1. IrRhAl4, (010) film, about 7 Å thick (on the ordered crystal's own axes): GGA-PBEsol work function 4.6 eV
2. CSc$_{3}$ (R-3m), (11-20)-oriented surface, 9.8 Å film: optB88-vdW work function 3.2 eV
3. Ni$_{3}$Pt$_{4}$Ta$_{2}$, slab cut parallel to the (001) plane, about 8 Å thick (on the ordered crystal's own axes): PBEsol+SOC work function 4.9 eV
4. Zr3RhGa5 (P-62m), (10-10) surface, 17.2 Å film: HSE06 work function 3.6 eV
5. Al$_{3}$Co$_{2}$PdZr$_{3}$ (P-62m), (10-10)-oriented surface, 18.0 Å film: r²SCAN work function 3.8 eV
6. BiZr (P4/nmm), (001)-oriented surface, 6.3 Å film: r²SCAN work function 4.5 eV
7. Ir$_{5}$Rh$_{4}$ (Immm), (001)-oriented surface, 11.4 Å film: rev-vdW-DF2 work function 5.8 eV
8. NiCu2Zn3 (P-3m1), (10-10) surface, 10.6 Å film: BEEF-vdW work function 4.6 eV
9. InPd$_{8}$Sn$_{2}$ (Immm), (001)-oriented surface, 6.1 Å film: r²SCAN work function 4.9 eV
10. LaRhSn$_{2}$ (Cmcm), (001)-oriented surface, 9.2 Å film: OFR2 work function 4.0 eV
11. AlB2-type HfB2 (P6/mmm), (11-20) surface, 7.8 Å film: GGA-PBEsol work function 4.3 eV; vs experimental value: HfB2 (P6/mmm): work function 3.6 eV (298 K)
12. Co$_{3}$Ge$_{2}$Zn$_{2}$, slab cut parallel to the (0001) plane, about 13 Å thick (on the ordered crystal's own axes): LDA work function 4.5 eV
13. AgScY$_{2}$ (P4/mmm), (110)-oriented surface, 4.9 Å film: HSE06 work function 2.7 eV
14. Mo$_{2}$NbW$_{3}$ (P4/mmm), (110)-oriented surface, 8.9 Å film: HSE06 work function 4.7 eV
15. MgSc$_{3}$Zn, slab cut parallel to the (010) plane, about 10 Å thick ({001} on the underlying tetragonal axes), with Y for the outermost Sc: HSE06 work function 3.3 eV
16. Al$_{3}$BaZn (I-4m2), (100)-oriented surface, 13.4 Å film: GGA-PBEsol work function 3.6 eV
17. Al$_{2}$RhTa (P4/mmm), (110)-oriented surface, 16.5 Å film: HSEsol work function 4.5 eV
18. AuLaPd$_{2}$ (Pmma), (001)-oriented surface, 6.8 Å film: HSE06 work function 3.7 eV
19. Pt2Pd7 (P-62m), (10-10) surface, 6.6 Å film: HISS work function 5.7 eV
20. CdSe$_{5}$Sn$_{4}$, slab cut parallel to the (001) plane, about 15 Å thick ({100} on the underlying cubic axes): LDA work function 4.5 eV
21. ScAuAg (I4mm), (110) surface, 7.4 Å film: HSE06 work function 4.1 eV
22. C$_{4}$HfW$_{3}$ (C2/m), (010)-oriented surface, 7.8 Å film: r²SCAN work function 4.1 eV
23. AgSi$_{2}$SrZn (I-4m2), (100)-oriented surface, 4.3 Å film: r²SCAN work function 3.4 eV
24. Cu$_{3}$ScY$_{2}$ (P4/mmm), (101)-oriented surface, 6.4 Å film: HSE06 work function 3.3 eV
25. Ni$_{4}$Zn (I4/m), (110)-oriented surface, 3.9 Å film: GGA-PBEsol work function 4.5 eV
26. Ge$_{6}$Nb$_{2}$Ta (C222), (001)-oriented surface, 13.5 Å film: r²SCAN+D3(BJ) work function 4.3 eV
27. Ba$_{2}$Bi$_{2}$In$_{3}$ (C2/m), (100)-oriented surface, 5.8 Å film: r²SCAN (remark: doubtful: the k-mesh, or the interpolation on it, may be too coarse) work function 3.1 eV
28. Cu$_{2}$LaP$_{2}$ (P4/nmm), (100)-oriented surface, 6.3 Å film: r²SCAN work function 3.9 eV
29. Al$_{5}$Cu$_{2}$, slab cut parallel to the (101) plane, about 8 Å thick: GGA-PBEsol work function 4.1 eV
30. Fe$_{2}$MnNi$_{2}$Pd, slab cut parallel to the (110) plane, about 7 Å thick (on the ordered crystal's own axes): GGA-PBEsol work function 4.6 eV
31. Co$_{3}$Ni$_{2}$Ru$_{2}$ (R3m), (11-20)-oriented surface, 5.1 Å film: GGA-PBEsol work function 4.6 eV
32. TaW$_{2}$ (C2/m), (001)-oriented surface, 12.1 Å film: r²SCAN work function 3.8 eV